Simulation summary

At the rev-vdW-DF2 level, the band of the Si-O stretch of O bonded to Mo and Si (mixed with the Mo-O stretch of O bonded to Mo and Si; one mode per cell) at the reacting site after the step O-MoCl4* + H2O → O-MoCl3(OH)* + HCl (earlier: MoCl5 binds at O-H and loses Cl as HCl) on α-cristobalite SiO2(101) slab bearing 4.9 single silanols (≡Si-OH) per square nanometer of surface (in-plane cell area of 1.6 nm²) (remark: not checked against measurements; the product may have lower forms) shows an IR intensity per cell from the dynamic dipole normal to the surface of 360 km/mol.
According to rev-vdW-DF2, the band of the Si-H stretch of SiH bonded to three Si (one mode per cell) at the reacting site after the step H2O(g) → OH* + H* (at the two atoms of one dimer (bare Si and bare Ge)) on H/Si(001)-(2×1) (fully covered apart from the reacting sites) (in-plane cell area of 2.4 nm²) (remark: not checked against measurements; the product may have lower forms) has an IR intensity per cell from the dynamic dipole normal to the surface of 22 km/mol.
At the rev-vdW-DF2 level, Al(CH3)2 adsorbed on Al-terminated θ-CuAl2(001) precovered with 2.2 dmap per nm² (1.83 nm² cell, dmap: 1-dimethylamino-2-propoxide) (remark: the surface itself rearranges) shows a shortest Al_ads–Al_surf distance of 2.65 angstrom, an aluminum–carbon bond length in the adsorbate of 2.02 angstrom and a carbon–hydrogen bond length in the adsorbate of 1.10 angstrom.
At the DFT-HSE06 level, the Fe_Nb defect in B-niobia (C2/c) (remark: this charge state isn't settled) shows a d_min(Fe–O), q = -3 of 1.98 angstrom and a Fe displacement from the ideal lattice site, charge state -3 of 0.10 angstrom.
At the DFT-HSE06 level, the Ti_Ga–Zn_Ga center in monoclinic gallia (ground-state structure at each charge state q) (remark: not checked against measurements) shows a relaxation volume (charge state -1, electron reservoir at the VBM) of 6.4 Å^3 and a relaxation volume ΔV_rel of the -1 charge state, Fermi energy at the conduction band edge of -1.0 Å^3.
At the DFT-PBEsol level, O-vacancy-assisted migration of O-site Cl in rhombohedral lanthanum aluminum oxide (path: the lowest for long-range travel, charge +3) (remark: rough, as the host's stress is far from linear; the pair may not be bound; a rival form or path lies close; an unconfirmed saddle; not checked against measurements) shows a volume of migration, defined as +∂Em/∂p of 2.3 Å^3, a slope of migration energy vs. tensile biaxial strain in the (001) plane of -69 meV/%, a (∂Em/∂ε)_min over orientations, uniaxial stress along [100], tension positive of -69 meV/% and a maximum strain derivative of the migration barrier over orientations, uniaxial stress along [100] (tensile strain positive) of 44 meV/%.
According to PBEsol ΔSCF on r²SCAN geometries, a Hf atom (bonded to 6 O at 1.96 to 2.61 Å; 2.8 Å from the defect's centre; 2.8 Å into the monoclinic HfO2(010) from the electrode's outer plane) at an O vacancy (3.9 Å into the monoclinic HfO2(010) from the electrode's outer plane) in a stack of monoclinic HfO2(010) between W(110) electrodes with 5.6 more O per nm² (remark: atoms' shifts narrowly missed their lab check; one small model of the interface; includes a wider rearrangement of the stack; without the defect, a final state screened by an electron from the metal, up to 1 eV under the poorly screened one; a final state screened by an electron from the metal, up to 1 eV under the poorly screened one; the frozen core made Hf's shifts 21% too large in test molecules) has a ΔEB(Hf 4f) relative to the same atom in the defect-free system of -0.97 eV, a Hf 4f core-level shift in the initial-state approximation, with respect to the same atom in the absence of the defect of -0.72 eV and a ΔEB^final(Hf 4f), screening term only, vs. the same atom without the defect of -0.25 eV.
At the rev-vdW-DF2 level, the step CH3CH2OH* + F* → CH3CH2O* + HF* on Ru(0001) with a preadsorbed F coverage of 11.8 nm⁻² (in-plane cell area 1.02 nm²) (remark: this method missed its lab check on clean surfaces' barriers; it binds differently on the clean surface) shows a coverage-induced shift of the transition-state energy from its clean-surface value, both relative to the gas phase of 1.31 eV.
At the PBEsol ΔSCF on r²SCAN+rVV10 geometries level, an N atom (in H6NSi3; bonded to 3 Si) of reacted trisilylamine (split into H6NSi3 (on N and Si) and 3 × H (on Si)) on pristine (0001) facet of β-phase Si3N4 (adsorbed at a surface density of 0.67 × 10¹⁴ per cm²) (remark: its lab check passed, but had no case like this; the surface is metastable, as it has a lower form; other products may be lower) shows a N 1s BE (vs. E_vac of the adsorbate-free surface, one-point calibration to experiment) of 404.17 eV and a N 1s CLS relative to the substrate component of 1.36 eV.
At the DFT-r2SCAN level, vacancy-mediated Au diffusion in zirconium disilicide (ZrSi2) (Cmcm) (Zr-site substitution with a V_Zr partner, c < a < b setting, rich conditions bounded by elemental references or zero vacancy formation energy, other phases neglected) (remark: this method missed its lab check; diffusion in real samples may be far faster) shows a Q with thermal equilibrium vacancies (Zr-rich limit) of 6.61 eV and a Q with thermal equilibrium vacancies (Si-rich limit) of 5.03 eV.
According to DFT-HSE06, the V_Ga defect in gallium(III) antimonide (GaSb) (net magnetization 1 μB (q = -2), 0 μB (q = -3)) (remark: such values missed their lab check) has a PL band width W(0 K) for electron capture by the -2 state of 0.08 eV and a photoluminescence linewidth at 0 K for recombination of a valence-band hole with the defect in charge state -3 of 0.05 eV.
At the RPBE on r²SCAN geometries level, vacancy-mediated Cd diffusion in trinickel silicide (Ni3Si) (Pm-3m) (replacing nickel, with a nickel-site vacancy as its partner) (remark: not checked against measurements; an upper bound; activation energies built on it missed their lab check) shows a barrier to long-range 3D migration of 1.11 eV and an energy of the highest solute–vacancy exchange transition state above the lowest-energy solute–vacancy pair of 0.25 eV.
According to r²SCAN+rVV10, the band of the antisymmetric Hf-O stretch of O bonded to four Hf (mixed with the Hf-O stretch of OH bonded to two Hf; one mode per cell) at the reacting site after the step O-HfCl3* + H2O → O-HfCl2(OH)* + HCl (earlier: HfCl4 binds at O-H and loses Cl as HCl) on HfO2(-111) (monoclinic, hydroxylated, terminal OH 2.3/nm², bridging OH 2.3/nm²) (in-plane cell area of 1.3 nm²) (remark: such values missed their lab check in r2SCAN+rVV10; the product may have lower forms; less sure, as it couples to atoms that were held) has a harmonic normal-mode frequency of 517 cm-1 and a harmonic wavenumber with deuterium substituted for hydrogen of 506 cm-1.
According to optB88-vdW//rev-vdW-DF2, the reaction Si2Cl6* → 2 SiCl3* on Si-terminated CoSi2(111) precovered with 2.7 (EtCp) per nm² (in-plane cell area 1.49 nm²) (remark: the same calculation in rev-vdW-DF2 missed its lab check on clean surfaces' barriers; only an estimate, as no saddle converged; the clean surface's cell may differ in width; the clean surface's value is doubtful; it binds differently on the clean surface) has a coverage-induced shift of the transition-state energy from its clean-surface value, both relative to the gas phase of 0.96 eV.
According to LAK on r²SCAN+rVV10 geometries, 2H-MoSe2 (P63/mmc) with Zr on 4.17% of the Mo sites (6.7×10²⁰ cm⁻³) (bulk layered crystal, periodic array of neutral dopants, at the undoped r2SCAN+rVV10 lattice, no spin-orbit coupling) (remark: not checked against measurements; the sampled k-points may miss some valleys) has a Fermi energy below the valence band edge for jellium doping of the pure host to the same hole density of 0.407 eV.
According to optB88-vdW//rev-vdW-DF2, adsorbed layer of N atoms on Ir(100) (in-plane cell area 1.19 nm²) (remark: lies above a mixture of thinner and denser layers in rev-vdW-DF2) has an E_form per adsorbate (mean, 3.4 nm⁻², N2(g) reference) of -0.11 eV.
At the HSE06 on r²SCAN+rVV10 geometries level, cubic zinc-blende ZnO with 4.17% of the cations substituted by Mn (zero stress, one Zn46Mn2O48 special quasirandom structure (SQS)) (remark: this method missed its lab check) shows a calculated band gap Eg (counting any defect levels) of 1.76 eV.
At the DFT-r2SCAN level, the C_As–Si_Al center in aluminium arsenide (AlAs) (charge 0, C3v symmetry, atom: the defect's C, with 1 Si and 3 Al as neighbours) (remark: further local modes may be missing) shows an ωE (stiffest axis, all other atoms clamped) of 595 cm-1, a middle principal Einstein frequency of the atom with the rest of the lattice held fixed of 520 cm-1 and a single-atom vibrational frequency in the softest direction with all other atoms frozen of 520 cm-1.
At the ωB97M-V/SMD//B3LYP-D4 with 12 explicit outer waters plus a DLPNO-CCSD(T) correction found without them level, the aqueous-phase conversion of [TiO(C2H3O2)(OH)3(H2O)]²⁻ to [TiO(C2H3O2)2(OH)2]²⁻ with uptake of one C2H4O2 and release of 2 H2O (ligand, in any protonation state: acetate) (remark: not checked against measurements, and ωB97M-V/SMD's mean absolute error on binding constants is 2.5 log units) shows a log Keq at 25 °C of 5.5.
At the DFT-r2SCAN level, H at an interstitial site in amorphous In-Sn oxide (In:Sn = 1:1 at. ratio) (q = +1, hydroxyl with O–Sn = 2.06 Å and O–In = 2.22 Å, next O at 1.64 Å from H) (remark: a learned potential made the glass; this method's wavenumbers just missed their lab check) shows a harmonic vibrational frequency of the O-H stretch of 3179 cm-1, an O-H bond length of 0.990 angstrom and a q_Bader(H) of 0.64 e.
At the PBE0-D3(BJ) on r²SCAN+rVV10 geometries level, the reaction As-Se + HCl → As-Cl + H-Se of one molecule with one As-Se bond in amorphous phase of As2Se3 (average of 3 typical bonds) (remark: the same calculation in r2SCAN+rVV10 missed its lab check on reaction energies; a learned potential made the glass; many such bonds gave no path; at some sites it includes a lasting rearrangement of the glass) shows a net reaction energy E_rxn (reference: molecule in vacuum and empty glass matrix, negative values favorable) of 0.21 eV.
At the r²SCAN+rVV10 level, Ta adatom at a close-packed Ni(100) step (remark: this method missed its lab check on barriers; the adatom is metastable, as it's lower once it enters or rearranges the surface) shows an upper-terrace surface diffusion activation energy, hop mechanism of 1.032 eV, a step-edge diffusion barrier (hopping along the step's foot) of 0.505 eV, a hopping barrier for interlayer transport down the step, measured from the upper-edge site of 1.991 eV, an EES (hopping), descent saddle relative to terrace saddle of 1.305 eV, a step-descent barrier by exchange, from the upper step edge of 0.553 eV and an Ehrlich-Schwoebel (ES) barrier, exchange mechanism, as descent saddle minus terrace saddle of -0.132 eV.
According to rev-vdW-DF2, BH2 adsorbed on Rh(111) precovered with 2.5 Me-amd per nm² (1.57 nm² cell, Me-amd: N,N'-dimethylacetamidinate) (remark: this method missed its lab check on clean surfaces; the clean surface's cell may differ in width) has an adsorption energy difference from the bare surface (positive if weaker) of -0.01 eV.
At the optB88-vdW//rev-vdW-DF2 level, cyclo[CH2CH2CH2CHCH]* on D0₂₃-ZrAl3(110), Al termination (remark: the same calculation in rev-vdW-DF2 missed its lab check) shows an adsorption energy (negative values indicate binding) of -1.07 eV and a ΔEf [CH4(g)/H2(g) reference] of 3.74 eV.
According to RPBE//rev-vdW-DF2, the bond-breaking step that turns adsorbed Ti(CH3)Cl into adsorbed Ti(CH3) plus chlorine adatom on Si/Ti-terminated Ti5Si3(0001) (remark: the program warned about an electronic state) has an ETS − EIS, with the adsorbed reactant as initial state of 0.46 eV.
According to optB86b-vdW, a 3-layer stack of α-In2Se3-type In2S3 (fourfold side up) in AcBbA BaCcB CbAaC stacking (stacking listed bottom to top, anions in uppercase) (remark: not checked against measurements; rough, as the gap is nearly or fully closed; this method probably binds layers somewhat too strongly) has an interlayer binding energy per interface of 20.45 meV/Å².
According to DFT-r2SCAN, an O atom (bonded to 4 In; 2.83 Å from the defect) at an O vacancy holding one H (charge +1; as H on metal; the missing O was bonded to 3 In; nearest metals In at 2.0 Å, In at 2.5 Å, In at 3.2 Å, In at 3.3 Å and Ga at 3.5 Å) in a-In–Ga–Zn–O with cation ratio In:Ga:Zn = 3:2:1 (remark: not checked against measurements; a learned potential made the glass; without the cell's charged background, about 0.2 eV higher per unit of positive charge; with the core hole its sign may differ) has an O 1s XPS binding energy shift (initial-state approximation) referenced to the mean of all O sites in the defect-free film of 0.29 eV and an initial-state oxygen 1s core-electron binding energy minus that of the same atom without the defect of 0.01 eV.
According to ωB97M-V/C-PCM//B3LYP-D4, the aqueous reaction H2O + [SiF3(BH3)]⁻ → SiF3(OH) + [BH4]⁻ (undissociated molecules at 1 mol/L in pure water, no explicit solvent) (remark: checked against only a few measurements) has a free-energy change ΔG from reactants to products at 25 °C of -45.7 kJ mol⁻¹.
At the ωB97M-V//ωB97X-D3(BJ) level, the gas-phase dissociation Nb(O)H(OiPr)2⁺ (rearranged) → NbH(OiPr)2 + O⁺ (remark: not checked against measurements) shows a dissociation energy at 0 K of 14.29 eV.
At the G0W0@ωB97X-D3(BJ)//ωB97X-D3(BJ) level, gaseous [MgBr2]2 (name: magnesium dibromide dimer) (remark: not checked against measurements) shows an electron binding energy of occupied level 2, numbered downward from the highest with degenerate levels taken together of 11.6 eV, an electron binding energy of occupied level 3, numbered downward from the highest with degenerate levels taken together of 12.2 eV, an electron binding energy of occupied level 4, numbered downward from the highest with degenerate levels taken together of 12.5 eV, an electron binding energy of occupied level 5, numbered downward from the highest with degenerate levels taken together of 13.0 eV, an electron binding energy of occupied level 6, numbered downward from the highest with degenerate levels taken together of 13.6 eV and an electron binding energy of occupied level 7, numbered downward from the highest with degenerate levels taken together of 14.2 eV.
At the PBEsol with a finer k-mesh on r²SCAN+rVV10 geometries level, a shorted capacitor of polar (Pca21) ZrO2 (001) between W(110) electrodes (8 cation planes thick, bcc W strained to fit the film, abrupt single-domain model, polarization counted from cubic fluorite, with 1/2 F added for each outermost cation at its top interface, polarized toward the top interface) (remark: not checked against measurements; includes any change in the interface's reconstruction) shows an energy change from the stoichiometric interface (relative to F2 at 0 K, uncorrected) of -3.77 eV per F added.
At the RPBE//rev-vdW-DF2 level, CH3N(CH2)CH2(a) → CH3N(CH)CH2(a) + H(a) on the Pt(111) facet shows an ETS − EIS, with the adsorbed reactant as initial state of 0.64 eV.